DFT results

We ran mBEEF on Mn₂CrS₆ [C2/m] and found that its calculated band-gap energy is 0.0 eV.

When NbMo₃CN₃ [P3m1] (under biaxial strain of +1.6% in the (0001) plane) is calculated with GGA-PBEsol, the volume is 10 Å^3/atom.

We ran PET-OMat-S (machine-learned potential) on NaCaTlSn [F4̄3m] and found that its vL (polycrystal) is 3.000 km s⁻¹, its transverse acoustic velocity vT in polycrystalline form is 1.741 km s⁻¹ and its Debye characteristic temperature from elastic data is 188.2 K.

When VAu [P2₁/m] is calculated with GGA-PBEsol, the volume is 15 Å^3/atom.